According to DFT (r2SCAN), scandium sesquiselenide [C2/c] (absolute temperature 300 K) has a lattice thermal conductivity along the a axis of 3.7 W/(m K), a κ_lat (b axis) of 3.6 W/(m K) and a κ_lat (c axis) of 4.4 W/(m K).

At the r²SCAN+rVV10 level, K2PaSe3 [C2/m] (absolute temperature 300 K) shows a lattice thermal conductivity along the a axis of 2.4 W/(m K), a κ_lat (b axis) of 2.0 W/(m K) and a κ_lat (c axis) of 1.4 W/(m K).

At the DFT (r2SCAN) level, Y6WO12 [R-3] (absolute temperature 300 K) shows a phononic part of the thermal conductivity of 4.6 W/(m K), an isotopically pure lattice thermal conductivity of 4.6 W/(m K), a κph with boundary scattering for 100 nm grains of 3.1 W/(m K), a phonon thermal diffusivity Dph of 1.9 mm²/s, a volumetric heat capacity at constant volume of 2.42 MJ/(m³ K) and a mode-heat-capacity-weighted average anharmonic linewidth as a percentage of frequency of 2.5.

At the DFT (r2SCAN) level, CuPS3 [P4_2/mnm] (absolute temperature 600 K) shows a lattice thermal conductivity along the a axis of 1.4 W/(m K), a κ_lat (b axis) of 1.4 W/(m K) and a κ_lat (c axis) of 1.7 W/(m K).